We ran a collision-limit estimate on ωB97M-V//PBE0-D3(BJ) on the gas-phase reaction TiEt2 → TiEt + Et (remark: not checked against measurements; a ground state's spin is unsure) and found that its log10 of an upper bound on the high-pressure rate constant in s⁻¹ (200 °C) is -6.9, its log10 of an upper bound on the high-pressure rate constant in s⁻¹ (300 °C) is -2.3 and its log10 of an upper bound on the high-pressure rate constant in s⁻¹ (400 °C) is 0.9. When the gas-phase reaction InMe2(OH) → InMe(OH) + Me is calculated with a collision-limit estimate on PBE0-D3(BJ) (remark: not checked against measurements), the log10 of an upper bound on the high-pressure rate constant in s⁻¹ (200 °C) is -9.4, the log10 of an upper bound on the high-pressure rate constant in s⁻¹ (300 °C) is -4.6 and the log10 of an upper bound on the high-pressure rate constant in s⁻¹ (400 °C) is -1.2. When the gas-phase reaction W(NtBu)2F2 → W(NtBu)2F + F is calculated with a collision-limit estimate on ωB97M-V//PBE0-D3(BJ) (remark: not checked against measurements), the log10 of an upper bound on the high-pressure rate constant in s⁻¹ (200 °C) is -43.4, the log10 of an upper bound on the high-pressure rate constant in s⁻¹ (300 °C) is -32.6 and the log10 of an upper bound on the high-pressure rate constant in s⁻¹ (400 °C) is -25.0. When the gas-phase reaction Ag(NMe2) → Ag + NMe2 is calculated with a collision-limit estimate on CCSD(T)//PBE0-D3(BJ) (remark: not checked against measurements), the log10 of an upper bound on the high-pressure rate constant in s⁻¹ (200 °C) is 2.7, the log10 of an upper bound on the high-pressure rate constant in s⁻¹ (300 °C) is 5.1 and the log10 of an upper bound on the high-pressure rate constant in s⁻¹ (400 °C) is 6.7. We ran a collision-limit estimate on ωB97M(2)//PBE0-D3(BJ) on the gas-phase reaction SiMe3I → SiMe3 + I (remark: not checked against measurements) and found that its log10 of an upper bound on the high-pressure rate constant in s⁻¹ (200 °C) is -21.2, its log10 of an upper bound on the high-pressure rate constant in s⁻¹ (300 °C) is -14.6 and its log10 of an upper bound on the high-pressure rate constant in s⁻¹ (400 °C) is -10.0. When the gas-phase reaction Al(OSiMe3)3 → Al(OSiMe3)2 + OSiMe3 is calculated with a collision-limit estimate on ωB97M-V//PBE0-D3(BJ) (remark: not checked against measurements), the log10 of an upper bound on the high-pressure rate constant in s⁻¹ (200 °C) is -42.3, the log10 of an upper bound on the high-pressure rate constant in s⁻¹ (300 °C) is -31.3 and the log10 of an upper bound on the high-pressure rate constant in s⁻¹ (400 °C) is -23.5. We ran a collision-limit estimate on ωB97M-V//PBE0-D3(BJ) on the gas-phase reaction WEt6 → WEt5 + Et (remark: not checked against measurements) and found that its log10 of an upper bound on the high-pressure rate constant in s⁻¹ (200 °C) is 8.0, its log10 of an upper bound on the high-pressure rate constant in s⁻¹ (300 °C) is 10.3 and its log10 of an upper bound on the high-pressure rate constant in s⁻¹ (400 °C) is 12.0. We ran a collision-limit estimate on CCSD(T)//PBE0-D3(BJ) on the gas-phase reaction Ag(thd) → Ag + thd (thd: 2,2,6,6-tetramethyl-3,5-heptanedionato) (remark: not checked against measurements) and found that its log10 of an upper bound on the high-pressure rate constant in s⁻¹ (200 °C) is -8.8, its log10 of an upper bound on the high-pressure rate constant in s⁻¹ (300 °C) is -4.1 and its log10 of an upper bound on the high-pressure rate constant in s⁻¹ (400 °C) is -0.8.